Simulation summary

r2SCAN+rVV10 gives initially bare Al(100), after adsorbing 12.6 I per nm² (1.27 nm² cell) (remark: a lower structure may exist; a rebuilt layer, which a real surface needn't reach) a number of back bonds broken in the simulation cell of 32. r2SCAN+rVV10 gives the Rh(100) surface carrying 0.9 adsorbed bromine atoms per nm², with no termination before adsorption (surface area of 1.15 nm² per cell) (remark: its electronic state is in doubt) a number of back bonds broken in the simulation cell of 0.